gas-phase dissociative ionization e⁻ + SiCl3(acac) → SiCl2(acac)⁺ + Cl + 2 e⁻, acac: acetylacetonato / ωB97M-V//ωB97X-D3(BJ) (remark: not checked against measurements) / thermochemical onset at 0 K: 8.94 eV
gas-phase dissociative ionization e⁻ + Al(MeCp)Me → Al(MeCp)⁺ + CH3 + 2 e⁻ / B2GP-PLYP-D3(BJ)//ωB97X-D3(BJ) (remark: not checked against measurements) / thermochemical onset at 0 K: 8.43 eV
the gas-phase dissociative ionization e⁻ + HfF4(SMe2) → HfF4 + Me2S⁺ + 2 e⁻ / ωB97M-V//ωB97X-D3(BJ) (remark: not checked against measurements) / thermochemical onset at 0 K: 9.34 eV
dissociative electron ionisation of isolated WCl$_2$(OH) (products: WCl$_2$, OH⁺, 2 e⁻) / ωB97M-V//ωB97X-D3(BJ) (remark: not checked against measurements; a ground state's spin is unsure) / thermochemical onset at 0 K: 17.83 eV
dissociative electron attachment to gas-phase HfCl$_2$(OH) yielding HfCl(OH)⁻ + Cl / B2GP-PLYP-D3(BJ)//ωB97X-D3(BJ) (remark: not checked against measurements) / thermochemical onset at 0 K: 4.39 eV
the gas-phase ion-pair formation e⁻ + tBuCOOH → (CH3)3CCO⁺ + OH⁻ + e⁻, parent molecule: pivalic acid / B2GP-PLYP-D3(BJ)//ωB97X-D3(BJ) (remark: not checked against measurements) / thermochemical onset at 0 K: 9.18 eV
gas-phase EI fragmentation IrF$_3$(OH) + e⁻ → [IrF$_2$(OH)]⁺ + F + 2e⁻ / CCSD(T)//ωB97X-D3(BJ) (remark: not checked against measurements) / thermochemical onset at 0 K: 13.50 eV
gas-phase dissociative electron attachment e⁻ + Ta(OEt)2 → Ta(OEt)⁻ + OEt / r2SCAN-D4//ωB97X-D3(BJ) (remark: not checked against measurements; a ground state's spin is unsure; a structure keeps a stray imaginary mode) / thermochemical onset at 0 K: 4.97 eV
the gas-phase dissociative electron attachment e⁻ + SnBr → Sn⁻ + Br / ωB97M-V//ωB97X-D3(BJ) (remark: not checked against measurements) / thermochemical onset at 0 K: 2.17 eV
gas-phase negative ion formation via e⁻ + CHCl → CCl + H⁻ / ωB97M-V//ωB97X-D3(BJ) (remark: not checked against measurements; a ground state's spin is unsure) / thermochemical onset at 0 K: 2.61 eV
the gas-phase ion-pair formation e⁻ + InMeCl2 → InCl2⁻ + CH3⁺ + e⁻ / r2SCAN-D4//ωB97X-D3(BJ) (remark: not checked against measurements) / thermochemical onset at 0 K: 9.36 eV
gas-phase dissociative ionization e⁻ + SnH2(iPr) → SnH2⁺ (as loosely held pieces) + iPr + 2 e⁻ / PBE0-D3(BJ)//ωB97X-D3(BJ) (remark: not checked against measurements) / thermochemical onset at 0 K: 9.14 eV
the gas-phase dissociative electron attachment e⁻ + AsH2(OtBu) → AsH2⁻ + OtBu / r2SCAN-D4//ωB97X-D3(BJ) (remark: not checked against measurements) / thermochemical onset at 0 K: 1.42 eV
gas-phase dissociative electron attachment e⁻ + SbMe3 → SbMe2⁻ + CH3 / ωB97M-V//ωB97X-D3(BJ) (remark: not checked against measurements) / thermochemical onset at 0 K: 1.67 eV
gas-phase negative ion formation via e⁻ + ZrOCl$_2$ → ZrOCl + Cl⁻ / r2SCAN-D4//ωB97X-D3(BJ) (remark: not checked against measurements) / thermochemical onset at 0 K: 1.45 eV
EI fragmentation IrS + e⁻ → S⁺ + Ir + 2e⁻ in the gas phase / B2GP-PLYP-D3(BJ)//ωB97X-D3(BJ) (remark: not checked against measurements; includes a large, rough spin-orbit shift) / thermochemical onset at 0 K: 14.60 eV